DFT results

[ωB97M-V//ωB97X-D3(BJ)] the gas-phase dissociative electron attachment e⁻ + EtPO3H2 → PO(OH)2⁻ + C2H5, parent molecule: ethylphosphonic acid (remark: not checked against measurements): thermochemical onset at 0 K = 1.44 eV
[ωB97M-V//ωB97X-D3(BJ)] gaseous Mo(OH)3⁺, triplet, cation of: trihydroxomolybdenum (remark: a ground state's spin is unsure): singlet energy relative to the triplet (without ZPE) = 0.06 eV
[r²SCAN] ZrSi2 [Cmcm], slip by [100] on (001), between atomic planes 1.83 Å apart, axes c < a < b (remark: not checked against measurements): γ_us (normal and lateral relaxation) = 1368 mJ/m², fractional slip displacement at the energy maximum, with lateral as well as normal relaxation = 0.36
[harmonic transition-state theory on rev-vdW-DF2] surface dissociation step CH3CCCCH3* + * → CH3CCCCH2* + H* on Co/Si-terminated CoSi2(110) (remark: this method missed its lab check on barriers): log10 of the forward rate constant in s⁻¹ at 200 °C = 7.4, log10 of the forward rate constant in s⁻¹ at 300 °C = 8.2, log10 of the forward rate constant in s⁻¹ at 400 °C = 8.7, log10 of the reverse rate coefficient in s⁻¹ per surface site at 300 °C, for unit coverages of the reacting species = 9.1
[ωB97M-V without VV10//ωB97X-D3(BJ)] gaseous Rh(acac)(cod), name: (acetylacetonato)(1,5-cyclooctadiene)rhodium (remark: not checked against measurements): isotropic static electronic polarizability = 28.9 Å^3
[LAK on r2SCAN geometries] amorphous InGaZnO4, O atom (bonded to 3 In and 1 Zn at 1.92 to 2.32 Å), defect-free, quenched sample 2 (remark: such values missed their lab check; a learned potential made the glass): C_Q(¹⁷O) = 4.59 MHz
[rev-vdW-DF2] Ru(CH3NC(CH3)NCH2)/Ru(10-11) (remark: this method missed its lab check): ΔE_form (ref. Ru(s), CH4(g), NH3(g), H2(g)) = 3.50 eV
[ωB97M-V//ωB97X-D3(BJ)] gas-phase elimination of the OH⁻ anion from RuF3(OH)⁻ to leave RuF3 (remark: not checked against measurements): energy change on dissociation at 0 K = 4.96 eV
[optB88-vdW//r2SCAN+rVV10] O-terminated TiN(111) with 1 ML O on the sites of the next N layer and H on 1/3 of the O atoms, reaction O-H* + WF6 → O-WF5* + HF, 0.93 nm² of surface per supercell (remark: r2SCAN+rVV10 missed its lab check on barriers): apparent barrier (transition state vs. separated reactants) = -0.17 eV
[HSE06 on r2SCAN geometries] a-In–Ga–Zn–O with cation ratio In:Ga:Zn = 3:1:1, O atom (bonded to 3 In; 3.21 Å from the defect) at interstitial H (charge -1; as H on metal; nearest metals In at 1.7 Å, In at 2.1 Å, In at 3.1 Å, In at 3.5 Å and Ga at 4.0 Å) (remark: such values missed their lab check; a learned potential made the glass; usually not the lowest form at this charge; includes a lasting rearrangement of the glass): C_Q(¹⁷O) = 5.38 MHz
[ωB97M-V//ωB97X-D3(BJ)] gaseous CHFCl, name: chlorofluoromethyl radical: energy of the relaxed cation relative to the cation at the neutral geometry = -0.87 eV, negative-ion energy change on relaxing from the neutral's geometry = -1.05 eV
[optB88-vdW//r2SCAN+rVV10] Si0.5Ge0.5(100)-(2×1), with one H on each dimer atom, reaction Si-H* + SiMe3(NMe2) → Si-SiMe3* + HNMe2 (SiMe3(NMe2) = (dimethylamino)trimethylsilane), 1.22 nm² cell (remark: r2SCAN+rVV10 missed its lab check on barriers; one random arrangement of the alloy): activation barrier relative to the adsorbed state = 1.20 eV, apparent barrier (transition state vs. separated reactants) = 0.58 eV
[optB88-vdW//rev-vdW-DF2] Mo(NH3)F6* → Mo(NH2)F6* + H* on the Mo/N-terminated β-Mo2N(001) surface (remark: the same calculation in rev-vdW-DF2 missed its lab check; the barrier may be too low, as DFT didn't follow the whole path): activation energy from the adsorbed reactant = 1.79 eV
[r2SCAN+rVV10] AbA-BaB-AbA-stacked MoSe2/WSe2/WSe2 heterotrilayer (bottom layer first), stacking sequence read from the bottom up, capital letters denote anions, lattice-matched by strain (remark: not checked against measurements): interlayer electron transfer from layer 1 up to layer 2 = -1.14 ×10¹² cm⁻², interlayer electron transfer from layer 2 up to layer 3 = 0.08 ×10¹² cm⁻²
[HSE] TaReSi [P-62m, hexagonal], r2SCAN lattice parameters and atomic positions: ballistic conductance per unit area across the (0001) plane = 0.500 ×10¹⁵ S/m², ballistic conductance per unit area across the (10-10) plane = 0.347 ×10¹⁵ S/m², ballistic conductance per unit area across the (11-20) plane = 0.352 ×10¹⁵ S/m², ballistic conductance per unit area across the (10-11) plane = 0.495 ×10¹⁵ S/m²
[r2SCAN-D4//ωB97X-D3(BJ)] gas-phase dissociative ionization e⁻ + SiMe2Br2 → SiMe2Br + Br⁺ + 2 e⁻ (remark: not checked against measurements): thermochemical onset at 0 K = 15.88 eV
[r2SCAN+rVV10//rev-vdW-DF2] decomposition of *CNH to *NH and *C on C-modified Rh(111) (C adatom coverage 4.0 nm⁻²), slab area 1.01 × 10⁻¹⁴ cm² per cell (remark: the same calculation in rev-vdW-DF2 missed its lab check on clean surfaces' barriers; the layer rearranges into a higher form than its reference, and a lower one may exist; the barrier may be too high, as the path starts above the reactants' lowest state; the slab's lower magnetic state isn't used): reverse E_a relative to isolated adsorbed products = 1.66 eV
[ωB97M-V//ωB97X-D3(BJ)] gaseous WOF⁻, triplet, anion of: fluorooxotungsten (remark: the singlet is spin-contaminated, so the true gap is probably about twice this; a ground state's spin is unsure): singlet energy relative to the triplet (without ZPE) = 0.36 eV
[PBE0-D3(BJ)/SMD//B3LYP-D4 with no outer waters] ligand exchange between [AsO2(OH)2]⁻ and C2H4O2 yielding [AsO2(C2H3O2)(OH)]⁻ and H2O in aqueous solution, ligand, in any protonation state: acetate (remark: not checked against measurements, and ωB97M-V/SMD's mean absolute error on binding constants is 8.1 log units): log K at 25 °C = -4.1
[HSE06 (relaxed in HSE06)] H_i in a-In-Ga-Zn-O (In:Ga:Zn = 1:1:2), N = 162 atoms, sample 6, E_F − E_CBM = 0, with respect to ½H2 (remark: a learned potential made the glass; not checked against measurements; includes a lasting rearrangement of the glass): E_form at the most stable site (OH beside 2 trapped e⁻, q = -1) = -0.03 eV
[RPBE//r2SCAN+rVV10] hydroxylated m-ZrO2(-111) with 4.5 bridging OH groups per nm², reaction O-Zr(NMe2)3* → O-Zr(NMe2)(NMeCH2)* + HNMe2 (hydrogen transfer between ligands; following O-H* + Zr(NMe2)4 → O-Zr(NMe2)3* + HNMe2; the grafted Zr is bonded to two O of the surface), slab model with a 1.33 nm² lateral cell (remark: not checked against measurements): reaction energy to the separated products = 1.40 eV, reaction energy to separated products at the most favorable site found = 1.05 eV, E_rxn, adsorbed final state, no desorption = 0.91 eV, E_des of the gaseous product = 0.49 eV
[rev-vdW-DF2 with spin-orbit coupling] 4-layer MoS2 with mixed 3R/2H stacking (AbA BcB CbC AcA), registry given bottom first, anions in caps (remark: not checked against measurements): wavefunction weight on layer 1 from the bottom at the conduction band edge E_c = 18 %, wavefunction weight on layer 2 from the bottom at the conduction band edge E_c = 32 %, wavefunction weight on layer 3 from the bottom at the conduction band edge E_c = 32 %, wavefunction weight on layer 4 from the bottom at the conduction band edge E_c = 18 %
[r2SCAN+rVV10//rev-vdW-DF2] reaction MoH2Cp2* → MoHCp2* + H* on Mo(110) precovered with 11.4 NH per nm², slab area 1.75 × 10⁻¹⁴ cm² per cell (remark: the same calculation in rev-vdW-DF2 missed its lab check on clean surfaces' barriers; it binds differently on the clean surface): change in apparent activation energy relative to the clean surface, both measured from the gas phase = 5.47 eV
[r²SCAN] zinc blende boron phosphide [F-43m, cubic], Sb substitutional on B (SbB): r_min(Sb–P), charge state q = +2 = 2.32 Å, distance of the Sb atom from the lattice site, charge +2 = 0.05 Å, r_min(Sb–P), charge state q = +1 = 2.34 Å, distance of the Sb atom from the lattice site, charge +1 = 0.02 Å, r_min(Sb–P), charge state q = 0 = 2.37 Å, distance of the Sb atom from the lattice site, charge 0 = 0.27 Å